DFT results

isolated neutral Se–Sr atom pair, lowest electronic state found, unrestricted calculation | scalar-relativistic r2SCAN | 2M_S at R = 0.3 Å: 0.00 | 2M_S at R = 0.35 Å: 0.00 | 2M_S at R = 0.45 Å: 0.00 | 2M_S at R = 0.5 Å: 0.00 | 2M_S at R = 0.6 Å: 2 | 2M_S at R = 0.7 Å: 2
Si–C cleavage reaction of Si(OH)$_{3}$-CH$_{2}$SiH$_{3}$ (a cluster modeling SiC or SiCO) with HF in water, dissociative reaction path, 1 M etchant, 3 added explicit waters | r2SCAN-D4/SMD//B3LYP-D4 (remark: this method missed its lab check) | ΔG(separated reactants → reactant complex) at 25 °C: 9.6 kJ mol⁻¹ | Gibbs free energy of the first transition state (H transfer) relative to the separated reactants at 25 °C: 136.4 kJ mol⁻¹ | Gibbs energy at 25 °C of intermediate 1 (bond not yet cleaved) with respect to the infinitely separated reactants: 137.4 kJ mol⁻¹ | Gibbs free energy of the second intermediate (bond cleaved, nothing in its place) relative to the separated reactants at 25 °C: 99.2 kJ mol⁻¹ | Gibbs energy ΔG of the post-reactive complex relative to the reactants at infinite separation (25 °C): -86.5 kJ mol⁻¹
5-layer stack of WSe2 in AbA CaC AbA BaB AbA stacking, registry given bottom first, anions in caps | DFT-LDA (remark: not checked against measurements) | interplanar spacing across the van der Waals gap between layers 1 and 2 from the bottom: 3.084 angstrom | interplanar spacing across the van der Waals gap between layers 2 and 3 from the bottom: 3.091 angstrom | interplanar spacing across the van der Waals gap between layers 3 and 4 from the bottom: 3.073 angstrom | interplanar spacing across the van der Waals gap between layers 4 and 5 from the bottom: 3.066 angstrom
clean (111) surface of bixbyite In$_{2}$O$_{3}$, ligand transfer O* + TiF4 → O-TiF3* + F*, which hands F to a top In atom (originally bonded to 5 O), in-plane supercell area: 1.78 nm2 | HSE06-D3(BJ)//r2SCAN+rVV10 (remark: not checked against measurements) | binding energy of the reactant on the surface before reaction (negative if bound): -1.92 eV
NF$_{3}$ adsorbed on a freestanding graphene sheet, molecular adsorbate, areal density 0.77 nm⁻² | r2SCAN+rVV10 (remark: not checked against measurements) | adsorption energy E$_{ads}$ (negative = exothermic): -0.21 eV
amorphous SiO2 with 4.1 OH per nm², reaction O-H* + Hf(MeCp)2Me2 → O-Hf(MeCp)2Me* + CH4 (Hf(MeCp)2Me2 = dimethylbis(methylcyclopentadienyl)hafnium) at a full inhibitor layer of (dimethylamino)trimethylsilane (bound by SiMe3(NMe2) + H* → SiC3H9* + C2H7N; 2.8 per nm²), less one molecule per cell,, 1.45 nm² cell | ωB97M-V//r2SCAN+rVV10 (remark: not checked against measurements; one patch of a glass that a learned potential made; the slab has a lower form) | transition-state energy relative to the separated reactants: 0.29 eV | activation energy from the adsorbed state: 1.23 eV | TS energy on the inhibited surface relative to that on the uninhibited surface, each at its best site: 0.75 eV | reaction energy from the separated reactants to the adsorbed products: -1.60 eV | reaction energy to the fully separated products, referenced to the separated reactants: -2.05 eV
OH/H-terminated Si(100)-(2×1) (one of each per dimer, all OH on the same side of the dimer row), Si atom (in SiH3; bonded to 3 H, and to O of the surface) of reacted Si2H6 (split into SiH3 (on Si) and H4OSi (with OH from the slab, with no bond to the surface)), coverage 0.85 × 10¹⁴ cm⁻² | r2SCAN ΔSCF on r2SCAN+rVV10 geometries (remark: its lab check passed, but had no case like this; other products may be lower) | Si 2p3/2 BE (vs. E$_{vac}$ of the adsorbate-free surface, one-point calibration to experiment): 105.80 eV | silicon 2p3/2 core-electron binding energy shift (ΔCEBE) from the same level in the substrate: 2.23 eV | initial-state contribution to the Si 2p3/2 core-level shift relative to the substrate peak: 0.03 eV | core-hole screening contribution to the Si 2p3/2 BE shift relative to the substrate signal: 2.20 eV
low-density a-InGaZnO$_{4}$ (ρ = 5.24 g/cm³), O atom (neighbours Ga at 1.82 Å (which has 4 O), In at 2.08 Å (4 O), In at 2.18 Å (6 O); 2.75 Å from the defect) at an O vacancy (charge +1; the missing O was bonded to 1 In, 1 Ga and 1 Zn; nearest metals In at 1.8 Å, Zn at 2.1 Å, Ga at 2.8 Å, In at 3.0 Å and Ga at 3.3 Å) | r²SCAN (remark: a learned potential made the glass; this form is never the stable one in HSE06) | s-channel spin population in the atom's projector augmented-wave sphere: 0.006 electrons | l = 1 projected spin population in the atom's PAW augmentation sphere: 0.059 electrons
isolated neutral Na–Ir atom pair, lowest electronic state found, unrestricted calculation | scalar-relativistic r2SCAN | 2M_S at R = 0.25 Å: 0.00 | 2M_S at R = 0.3 Å: 0.00 | 2M_S at R = 0.35 Å: 0.00 | 2M_S at R = 0.4 Å: 0.00 | 2M_S at R = 0.45 Å: 0.00 | 2M_S at R = 0.5 Å: 0.00
zinc-blende BP [F-43m], Mg on B's site | r2SCAN with HSE06 band edges (remark: this method missed its lab check on levels) | zero-phonon line energy E$_{ZPL}$ for capture of an electron by the defect with charge 0: 1.19 eV | relaxation energy E$_{rel}$ (electron capture, initial charge 0): 0.11 eV | average phonon energy ⟨ħω⟩ for electron trapping at a defect of charge 0: 83 meV | lower limit on the Huang–Rhys factor for electron capture by a center of charge 0: 1.4 | classical energy barrier to non-radiative electron capture by the defect in charge state 0: 2.51 eV | emission bandwidth at room temperature for electron capture by a center of charge 0: 0.24 eV
Be [P6$_{3}$/mmc], T2 (I3) stacking fault on (0001) | LDA on r2SCAN geometries (remark: not checked against measurements) | fault energy per unit area: 458 mJ/m²
Li2IrGa [F-43m] | PBEsol + Boltzmann transport with electron-phonon scattering (remark: the same calculation in r2SCAN missed its lab check on Hall coefficients for a constant mean free path) | low-field Hall coefficient R$_{0}$ at T = 295 K: 0.704 ×10⁻¹⁰ m³/C | μ$_{Hall}$ (T = 295 K, e-ph scattering only): 11 cm²/(V s)
bare α-Al$_{2}$O$_{3}$(0001) slab, ordered monolayer of the amine C10H6F17N (R-NH2 → RNH2*, R = 1H,1H,2H,2H-perfluorodecyl), coverage 3.41 molecules nm⁻², 2 per surface cell | rev-vdW-DF2 (remark: not checked against measurements) | average reaction energy per adsorbate (uncoated surface and gas as reference, negative = favourable): -2.28 eV | energy change per unit area on reaction of the gas with the uncoated surface (negative if energy is released): -7.8 eV/nm²
amorphous HfO2 with 6.7 OH per nm², full inhibitor layer of imidazole (bound by imidazole + OH* → C3H3N2* + H2O), 1.19 nm² cell, 3.3 molecules per nm² | r2SCAN+rVV10 (remark: one patch of a glass that a learned potential made; the full layer is unfavourable at 200 °C and 100 Pa) | widest opening diameter with the most weakly bound molecule removed: 4.9 angstrom
isolated Mg atom on free-standing monolayer h-BN with a four-atom hole (one N and its 3 neighbours) passivated by one H on each of its 6 rim atoms, adsorbed state, relaxed | r2SCAN+rVV10 | electrons lost by Mg according to Bader charge analysis: 0.08 e | Hirshfeld spin moment of Mg: 0.00 μ_B | M$_{tot}$: 0 μ_B | closest Mg–B distance: 3.62 angstrom
reaction SiHF$_{2}$-SiH$_{3}$ + OH⁻ (Si-Si cleavage, aqueous, Si cluster model), extra explicit waters: 3, etchant: 1 M, mechanism: associative | ωB97M-V/C-PCM//B3LYP-D4 (remark: this method missed its lab check; the change with temperature is unreliable) | common logarithm of the transition-state theory (TST) rate per bond per second in 1 molar etchant at 80 °C: 6.1